Calculated properties

Q: What does HSE06 on r2SCAN geometries give for an O atom (bonded to 2 In, 1 Ga and 1 Zn; 3.68 Å from the defect) at interstitial H (charge -1; as H on metal; nearest metals Zn at 1.6 Å, In at 1.9 Å, In at 2.4 Å, In at 3.1 Å and In at 3.2 Å) in amorphous In-Ga-Zn-O (In:Ga:Zn = 4:2:3) (remark: such values missed their lab check; a learned potential made the glass; usually not the lowest form at this charge; includes a lasting rearrangement of the glass)?
A: The quadrupole coupling C_Q of ¹⁷O is -1.87 MHz.

Task: estimate the LAK on r2SCAN geometries result for an O atom (bonded to 3 In at 2.01 to 2.13 Å) in non-crystalline In-Zn oxide of metal composition In:Zn = 5:1 (pristine structure from quench run 1) (remark: such values missed their lab check; a learned potential made the glass).
Answer: quadrupole coupling C_Q of ¹⁷O 5.32 MHz

Q: What does DFT (r2SCAN) give for an O atom (bonded to 2 Ga and 1 Zn; 1.83 Å from the defect) at interstitial H (charge -1; as a hydroxyl; nearest metals Ga at 2.4 Å, Zn at 2.5 Å, Zn at 2.5 Å, Zn at 2.9 Å and Ga at 3.1 Å) in low-density amorphous InGaZnO4 (5.53 g/cm³) (remark: such values missed their lab check; a learned potential made the glass; it may ionize in a larger cell; metals trap two of the electrons, and in HSE06 such forms are almost never as stable as charge +1; includes a lasting rearrangement of the glass)?
A: The quadrupole coupling C_Q of ¹⁷O is 3.22 MHz and the field-gradient asymmetry η is 0.45.

Q: What does r2SCAN with semicore states give for an O atom (bonded to 3 In and 1 Zn at 1.91 to 2.24 Å) in amorphous In-Ga-Zn-O (In:Ga:Zn = 3:1:2) (pristine structure from quench run 4) (remark: such values missed their lab check; a learned potential made the glass)?
A: The quadrupole coupling C_Q of ¹⁷O is 2.41 MHz.

Q: What does LAK on r2SCAN geometries give for an O atom (bonded to 3 In and 1 Zn; 3.76 Å from the defect) at interstitial H (charge +1; as a hydroxyl; nearest metals Ga at 2.5 Å, In at 2.6 Å, In at 2.6 Å, Zn at 2.8 Å and In at 2.9 Å) in amorphous In-Ga-Zn-O (In:Ga:Zn = 2:1:1) (remark: such values missed their lab check; a learned potential made the glass; the sign means little, as η is near 1)?
A: The quadrupole coupling C_Q of ¹⁷O is 1.53 MHz.

Q: What does HSE06 on r2SCAN geometries give for an O atom (bonded to 3 In at 2.01 to 2.09 Å) in amorphous In-Ga-Zn-O (In:Ga:Zn = 2:3:1) (pristine structure from quench run 1) (remark: such values missed their lab check; a learned potential made the glass)?
A: The quadrupole coupling C_Q of ¹⁷O is 5.87 MHz.

Q: What does HSE06 on r2SCAN geometries give for an O atom (bonded to 2 Ga and 1 Zn at 1.79 to 2.01 Å) in amorphous In-Ga-Zn oxide (In:Ga:Zn = 1:2:1) (defect-free, quenched sample 3) (remark: such values missed their lab check; a learned potential made the glass)?
A: The quadrupole coupling C_Q of ¹⁷O is 5.17 MHz.

Q: What does LAK on r2SCAN geometries give for an O atom (bonded to 3 Zn; 3.15 Å from the defect) at interstitial H (charge -1; as a hydroxyl; nearest metals Ga at 2.4 Å, Zn at 2.5 Å, Zn at 2.5 Å, Zn at 2.6 Å and Zn at 3.0 Å) in non-crystalline Ga-Zn oxide of metal composition Ga:Zn = 1:5 (remark: such values missed their lab check; a learned potential made the glass; it may ionize in a larger cell; metals trap two of the electrons, and in HSE06 such forms are almost never as stable as charge +1; includes a lasting rearrangement of the glass)?
A: The quadrupole coupling C_Q of ¹⁷O is 3.80 MHz.